scalar-relativistic CCSD(T) run on an isolated pair of neutral C and Ir atoms, lowest electronic state found, relative to the separate atoms (remark: not checked against measurements; lacks spin-orbit coupling, which matters here) finished: interaction energy (1.4 Å apart) = -4.276 eV
scalar-relativistic r2SCAN run on isolated neutral Be–Hf atom pair, lowest electronic state found, relative to the separate atoms (remark: not checked against measurements; lacks spin-orbit coupling, which matters here) finished: interaction energy (1.3 Å apart) = 9.640 eV, interaction energy (1.4 Å apart) = 6.511 eV, interaction energy (1.5 Å apart) = 4.451 eV, interaction energy (1.6 Å apart) = 3.040 eV, interaction energy (1.8 Å apart) = 1.354 eV, interaction energy (2 Å apart) = -0.210 eV
scalar-relativistic MP2 run on an isolated pair of neutral Ne and Bi atoms, lowest electronic state found, relative to the separate atoms (remark: not checked against measurements) finished: interaction energy (0.35 Å apart) = 3490.1 eV, interaction energy (0.4 Å apart) = 2454.7 eV, interaction energy (0.45 Å apart) = 1768.2 eV, interaction energy (0.5 Å apart) = 1293.9 eV, interaction energy (0.6 Å apart) = 724.7 eV, interaction energy (0.7 Å apart) = 431.5 eV
scalar-relativistic LDA run on an isolated pair of neutral Cl and Sr atoms, lowest electronic state found, relative to the separate atoms (remark: not checked against measurements) finished: interaction energy (0.5 Å apart) = 1230.3 eV, interaction energy (0.6 Å apart) = 701.9 eV, interaction energy (0.7 Å apart) = 438.6 eV, interaction energy (0.8 Å apart) = 287.7 eV, interaction energy (0.9 Å apart) = 191.2 eV, interaction energy (1 Å apart) = 126.3 eV
scalar-relativistic PBE0 run on isolated neutral Li–Au atom pair, lowest electronic state found, relative to the separate atoms (remark: not checked against measurements) finished: interaction energy (0.9 Å apart) = 51.06 eV, interaction energy (1 Å apart) = 32.17 eV, interaction energy (1.1 Å apart) = 20.18 eV, interaction energy (1.2 Å apart) = 12.47 eV, interaction energy (1.3 Å apart) = 7.417 eV, interaction energy (1.4 Å apart) = 4.041 eV
scalar-relativistic LDA run on an isolated pair of neutral Ga and Sb atoms, lowest electronic state found, relative to the separate atoms (remark: not checked against measurements) finished: interaction energy (1.3 Å apart) = 40.73 eV, interaction energy (1.4 Å apart) = 25.56 eV, interaction energy (1.5 Å apart) = 15.71 eV, interaction energy (1.6 Å apart) = 9.217 eV, interaction energy (1.8 Å apart) = 2.116 eV, interaction energy (2 Å apart) = -0.810 eV
scalar-relativistic r2SCAN run on an isolated pair of neutral Br and Nb atoms, lowest electronic state found, relative to the separate atoms (remark: not checked against measurements) finished: interaction energy (0.7 Å apart) = 688.1 eV, interaction energy (0.8 Å apart) = 428.5 eV, interaction energy (0.9 Å apart) = 276.8 eV, interaction energy (1 Å apart) = 181.1 eV, interaction energy (1.1 Å apart) = 119.3 eV, interaction energy (1.2 Å apart) = 78.91 eV
scalar-relativistic CCSD(T) run on isolated neutral K–Re atom pair, lowest electronic state found, relative to the separate atoms (remark: not checked against measurements; lacks spin-orbit coupling, which matters here) finished: interaction energy (1.6 Å apart) = 12.60 eV, interaction energy (1.8 Å apart) = 6.148 eV, interaction energy (2 Å apart) = 3.545 eV, interaction energy (2.2 Å apart) = 1.982 eV